orthorhombic HfSnO4 (100) surface (Cmmm), 3.4 Å thick layer
functional: SevenNet-0+D3(BJ) (machine-learned potential)
surface energy: 1.64 J/m²

YRu2Si2 (I4/mmm), (100) surface, 8.3 Å film
functional: DFT-PBE
remark: doubtful: it includes the strain energy of another functional's geometry
surface energy: 2.19 J/m²

hexagonal RhCo (11-20) surface (P-6m2), 3.9 Å thick layer
functional: DFT-PBEsol
surface energy: 2.71 J/m²

orthorhombic TiAlAs (010) surface (Fdd2), 8.9 Å thick layer
functional: DFT-PBE
surface energy: 1.49 J/m²